PBEsol gives Nb2VIr5 [Amm2] an energy of mixing from V3Ir5 and Nb3Ir5 in the Amm2 structure of -23.96 meV/atom, a Poisson's ratio (Hill average) of 0.276, a longitudinal speed of sound in a polycrystal of 5.563 km/s, a transverse speed of sound in a polycrystal of 3.095 km/s and an elastic Debye temperature of 419.9 K.